Simulation summary

O3Pt2S3Si2 (Cm) | SCAN+rVV10 | heat of formation -1.25 eV/atom
ordered ZrSiTe0.5Se0.5 (P4mm) | r²SCAN | DOS near E_F (about ±0.2 eV) 0.132 states/eV per atom | Hill-averaged shear modulus G_H 48.75 GPa | Young's modulus E in the Hill approximation 112.8 GPa | C11 211.0 GPa | C12 42.82 GPa | C13 32.28 GPa
Sc2MoAl3 (R-3m) | AM05 | heat of formation -0.40 eV/atom
GeSi2Ta2V (Cmmm) | r²SCAN | heat of formation -0.17 eV/atom
L12 TiCo3 (Pm-3m), -1.5% biaxial strain in the (001) plane | WC | magnetization M 0.67 μB/atom
β-GeTe | r²SCAN+rVV10 | heat of formation -0.02 eV/atom; vs experimental value: GeTe (R3m): formation enthalpy = -7.8 kcal/mol (298 K)
CNRb (Pmmn) | PET-OMat-S (machine-learned potential) | lowest optical-branch frequency at the BZ center (negative for an imaginary mode) 42.28 1/cm
AgPb2S4Y (P2/m), at the lattice parameters of YAgSn2S4 | PBEsol (remark: without LO-TO splitting) | maximum zone-center phonon frequency (no LO-TO splitting) 294 1/cm